Q: What does rVV10 give for C2H6Hg [P21/c] (at 1 GPa)?
A: The mean electron effective mass is 0.87 electron masses.